With Boltzmann equation in PET-MAD, on a structure that the potential relaxed and DFT didn't, we obtain for CuVS₃ (Pnma) (temperature: 300) a mean lattice thermal conductivity at 300 K by the Boltzmann equation in a learned potential of 2.67 W/(m K), a lattice thermal conductivity in its best direction at 300 K by the Boltzmann equation in a learned potential of 4.66 W/(m K), a lattice thermal conductivity in its worst direction at 300 K by the Boltzmann equation in a learned potential of 1.59 W/(m K), a ratio of the best direction's lattice thermal conductivity to the worst's at 300 K by the Boltzmann equation in a learned potential of 2.93, a mean lattice thermal conductivity with one isotope of each element at 300 K by the Boltzmann equation in a learned potential of 2.68 W/(m K) and a mean width of the phonons, as a share of their frequency, at 300 K by the Boltzmann equation in a learned potential of 2.87 %.
With Boltzmann equation in PET-MAD, on a structure that the potential relaxed and DFT didn't, we obtain for Ag₄PbMg₁₃In₂Te₂₀ (I4̄) (temperature: 300) a mean lattice thermal conductivity at 300 K by the Boltzmann equation in a learned potential of 1.92 W/(m K), a lattice thermal conductivity in its best direction at 300 K by the Boltzmann equation in a learned potential of 1.95 W/(m K), a lattice thermal conductivity in its worst direction at 300 K by the Boltzmann equation in a learned potential of 1.87 W/(m K), a ratio of the best direction's lattice thermal conductivity to the worst's at 300 K by the Boltzmann equation in a learned potential of 1.04, a mean lattice thermal conductivity with one isotope of each element at 300 K by the Boltzmann equation in a learned potential of 1.93 W/(m K) and a mean width of the phonons, as a share of their frequency, at 300 K by the Boltzmann equation in a learned potential of 1.86 %.
Calculations on HfAl₄C₄ (P3̄m1) (temperature: 300) with Boltzmann equation in PET-MAD, on a structure that the potential relaxed and DFT didn't (remark: without scattering by electrons) yield a mean lattice thermal conductivity at 300 K by the Boltzmann equation in a learned potential of 24.20 W/(m K), a lattice thermal conductivity in its best direction at 300 K by the Boltzmann equation in a learned potential of 32.55 W/(m K), a lattice thermal conductivity in its worst direction at 300 K by the Boltzmann equation in a learned potential of 7.49 W/(m K), a ratio of the best direction's lattice thermal conductivity to the worst's at 300 K by the Boltzmann equation in a learned potential of 4.34, a mean lattice thermal conductivity with one isotope of each element at 300 K by the Boltzmann equation in a learned potential of 24.38 W/(m K) and a lattice thermal conductivity along a at 300 K by the Boltzmann equation in a learned potential of 32.55 W/(m K).
Calculations on Cu₁₂Zn₆Ge₅TeSe₂₄ (C2) (temperature: 300) with Boltzmann equation in PET-MAD, on a structure that the potential relaxed and DFT didn't yield a mean lattice thermal conductivity at 300 K by the Boltzmann equation in a learned potential of 1.84 W/(m K), a lattice thermal conductivity in its best direction at 300 K by the Boltzmann equation in a learned potential of 2.01 W/(m K), a lattice thermal conductivity in its worst direction at 300 K by the Boltzmann equation in a learned potential of 1.59 W/(m K), a ratio of the best direction's lattice thermal conductivity to the worst's at 300 K by the Boltzmann equation in a learned potential of 1.26, a mean lattice thermal conductivity with one isotope of each element at 300 K by the Boltzmann equation in a learned potential of 1.86 W/(m K) and a mean width of the phonons, as a share of their frequency, at 300 K by the Boltzmann equation in a learned potential of 2.90 %.
Calculations on MgPdBr₆ (P3̄1c) (temperature: 300) with Boltzmann equation in PET-MAD, on a structure that the potential relaxed and DFT didn't yield a mean lattice thermal conductivity at 300 K by the Boltzmann equation in a learned potential of 1.47 W/(m K), a lattice thermal conductivity in its best direction at 300 K by the Boltzmann equation in a learned potential of 2.03 W/(m K), a lattice thermal conductivity in its worst direction at 300 K by the Boltzmann equation in a learned potential of 0.35 W/(m K), a ratio of the best direction's lattice thermal conductivity to the worst's at 300 K by the Boltzmann equation in a learned potential of 5.89, a mean lattice thermal conductivity with one isotope of each element at 300 K by the Boltzmann equation in a learned potential of 1.48 W/(m K) and a mean width of the phonons, as a share of their frequency, at 300 K by the Boltzmann equation in a learned potential of 1.55 %.